## rutile-type ruthenium oxide, strained +1.5% in shear between [110] and [001]
TASK results
electronic density of states near the Fermi level (within about 0.2 eV): 0.515 states/eV per atom

## Al4NP2Sb (Pmm2), on the lattice of Ga4NP2Sb
r²SCAN results
electronic density of states near the Fermi level (within about 0.2 eV): 0.079 states/eV per atom

## trigonal PdNiIn$_2$Bi (No. 156), biaxial ε$_∥$ = +2.25%, (10$\bar{1}$0) plane
HSE06 results
electronic density of states near the Fermi level (within about 0.2 eV): 0.354 states/eV per atom

## tetragonal Ir$_5$Ni (No. 123)
LDA results
electronic density of states near the Fermi level (within about 0.2 eV): 1.072 states/eV per atom